Q: What does PW91 give for the (110) surface of ordered GaP0.5As0.5 [Pmc21] (film 3.4 angstroms in thickness)?
A: The VBM depth below vacuum is 5.51 eV.